According to GGA-PBE, cubic Nd₃Y₅Fe₂Zn₂ [F-43m] (remark: 4f levels left out) has a calculated gap between occupied and unoccupied bands at the sampled k-points (may overestimate the band gap, reported as 0 below 0.1 eV) of 0.00 eV. According to r2SCAN meta-GGA, tetragonal CaCu₂VF₈ [I-4] has a calculated gap between occupied and unoccupied bands at the sampled k-points (may overestimate the band gap, reported as 0 below 0.1 eV) of 0.00 eV. At the r2SCAN meta-GGA level, orthorhombic Sr₂CuFe₂O₅ [Immm] shows a calculated gap between occupied and unoccupied bands at the sampled k-points (may overestimate the band gap, reported as 0 below 0.1 eV) of 0.00 eV. According to r2SCAN meta-GGA, monoclinic YMn₂NbO₆ [P2₁/c] has a calculated gap between occupied and unoccupied bands at the sampled k-points (may overestimate the band gap, reported as 0 below 0.1 eV) of 2.39 eV. At the GGA-PBE level, Sr2ZnMnAs3 [C2/m] shows a calculated gap between occupied and unoccupied bands at the sampled k-points (may overestimate the band gap, reported as 0 below 0.1 eV) of 0.00 eV. At the r2SCAN meta-GGA level, tetragonal CoMnSbO₆ [P4₂nm] shows a calculated gap between occupied and unoccupied bands at the sampled k-points (may overestimate the band gap, reported as 0 below 0.1 eV) of 0.57 eV. At the PBE+U level, monoclinic Li₄RuCoO₆ [C2] shows a calculated gap between occupied and unoccupied bands at the sampled k-points (may overestimate the band gap, reported as 0 below 0.1 eV) of 0.92 eV. At the r2SCAN meta-GGA level, monoclinic Co₂NiP₂O₈ [P2₁/c] shows a calculated gap between occupied and unoccupied bands at the sampled k-points (may overestimate the band gap, reported as 0 below 0.1 eV) of 1.72 eV. According to PBE+U, monoclinic Li₆SbFe₅O₁₂ [C2] has a calculated gap between occupied and unoccupied bands at the sampled k-points (may overestimate the band gap, reported as 0 below 0.1 eV) of 1.79 eV. At the r2SCAN meta-GGA level, orthorhombic CsNaMnO₂ [Cccm] shows a calculated gap between occupied and unoccupied bands at the sampled k-points (may overestimate the band gap, reported as 0 below 0.1 eV) of 1.80 eV. According to PBE+U, orthorhombic FeMn₂Ti₂O₈ [Cmce] has a calculated gap between occupied and unoccupied bands at the sampled k-points (may overestimate the band gap, reported as 0 below 0.1 eV) of 0.00 eV. According to PBE+U, rhombohedral Gd₂Mn₃Fe₁₂Cu₂ [R-3m] has a calculated gap between occupied and unoccupied bands at the sampled k-points (may overestimate the band gap, reported as 0 below 0.1 eV) of 0.00 eV. According to PBE+U, orthorhombic Gd₃Ni₄Si₂P₂ [Immm] has a calculated gap between occupied and unoccupied bands at the sampled k-points (may overestimate the band gap, reported as 0 below 0.1 eV) of 0.00 eV. At the PBE+U level, trigonal strontium nickel niobate (Sr₃NiNb₂O₉) [P-3m1] shows a calculated gap between occupied and unoccupied bands at the sampled k-points (may overestimate the band gap, reported as 0 below 0.1 eV) of 2.75 eV. At the r2SCAN meta-GGA level, tetragonal V₃BiO₄F₆ [I4/mmm] shows a calculated gap between occupied and unoccupied bands at the sampled k-points (may overestimate the band gap, reported as 0 below 0.1 eV) of 0.11 eV. At the r2SCAN meta-GGA level, Fe3Al2VO8 [C2/m] shows a calculated gap between occupied and unoccupied bands at the sampled k-points (may overestimate the band gap, reported as 0 below 0.1 eV) of 0.00 eV. At the r2SCAN meta-GGA level, rhombohedral Sr₃MnRuO₆ [R-3c] shows a calculated gap between occupied and unoccupied bands at the sampled k-points (may overestimate the band gap, reported as 0 below 0.1 eV) of 0.00 eV. According to r2SCAN meta-GGA, triclinic K₄Co₃O₅ [P-1] has a calculated gap between occupied and unoccupied bands at the sampled k-points (may overestimate the band gap, reported as 0 below 0.1 eV) of 0.73 eV. According to r2SCAN meta-GGA, hexagonal Na₃Tl₃FeO₄ [P6₃mc] has a calculated gap between occupied and unoccupied bands at the sampled k-points (may overestimate the band gap, reported as 0 below 0.1 eV) of 0.00 eV. At the r2SCAN meta-GGA level, monoclinic La₂CoIrO₆ [P2₁/c] shows a calculated gap between occupied and unoccupied bands at the sampled k-points (may overestimate the band gap, reported as 0 below 0.1 eV) of 0.00 eV. According to GGA-PBE, orthorhombic Ti₄FeBSi [Cmc2₁] has a calculated gap between occupied and unoccupied bands at the sampled k-points (may overestimate the band gap, reported as 0 below 0.1 eV) of 0.00 eV. At the r2SCAN meta-GGA level, orthorhombic RbScCoF₆ [Imma] shows a calculated gap between occupied and unoccupied bands at the sampled k-points (may overestimate the band gap, reported as 0 below 0.1 eV) of 1.82 eV. According to GGA-PBE, Mn3Zn2C [P4132] has a calculated gap between occupied and unoccupied bands at the sampled k-points (may overestimate the band gap, reported as 0 below 0.1 eV) of 0.00 eV. According to PBE+U, cubic EuCu₁₂Zn [Fm-3c] has a calculated gap between occupied and unoccupied bands at the sampled k-points (may overestimate the band gap, reported as 0 below 0.1 eV) of 0.00 eV. According to GGA-PBE, tetragonal KNi₄Ga₂ [I4/mcm] has a calculated gap between occupied and unoccupied bands at the sampled k-points (may overestimate the band gap, reported as 0 below 0.1 eV) of 0.00 eV. At the GGA-PBE level, Ho3Fe6Ni2Ga [P63/mmc] (remark: 4f levels left out) shows a calculated gap between occupied and unoccupied bands at the sampled k-points (may overestimate the band gap, reported as 0 below 0.1 eV) of 0.00 eV. According to GGA-PBE, ErPrCo12P7 [P-6] (remark: 4f levels left out) has a calculated gap between occupied and unoccupied bands at the sampled k-points (may overestimate the band gap, reported as 0 below 0.1 eV) of 0.00 eV. At the PBE+U level, Ba3CoIrO6 [C2/c] shows a calculated gap between occupied and unoccupied bands at the sampled k-points (may overestimate the band gap, reported as 0 below 0.1 eV) of 0.00 eV. According to r2SCAN meta-GGA, tetragonal FeSnVO₆ [P4₂nm] has a calculated gap between occupied and unoccupied bands at the sampled k-points (may overestimate the band gap, reported as 0 below 0.1 eV) of 0.80 eV. At the r2SCAN meta-GGA level, tetragonal Fe₁₁ZnO₁₆ [P-4m2] shows a calculated gap between occupied and unoccupied bands at the sampled k-points (may overestimate the band gap, reported as 0 below 0.1 eV) of 0.00 eV. At the PBE+U level, trigonal Gd₆CdSi₂Te₁₄ [P3] shows a calculated gap between occupied and unoccupied bands at the sampled k-points (may overestimate the band gap, reported as 0 below 0.1 eV) of 0.96 eV. According to PBE+U, Ti2MnNb6O21 [Cm] has a calculated gap between occupied and unoccupied bands at the sampled k-points (may overestimate the band gap, reported as 0 below 0.1 eV) of 0.43 eV.